r2SCAN+SOC gives monoclinic HfZr₃S₆ (space group C2/m) (remark: doubtful: it includes the strain energy of another functional's geometry) a formation energy from the elements of -1.87 eV per atom.

PBEsol gives monoclinic Ca₅MgS₆ (space group C2/m) a formation energy from the elements of -2.07 eV per atom.

BEEF-vdW gives monoclinic Ba₂Ca₂MnCoN₄ (space group Cm) (remark: doubtful: it includes the strain energy of another functional's geometry) a formation energy from the elements of -0.60 eV per atom.

LDA predicts that orthorhombic MoW₂Ni₃P₃ (space group Amm2) (remark: doubtful: it includes the strain energy of another functional's geometry) has a formation energy from the elements of -0.54 eV per atom.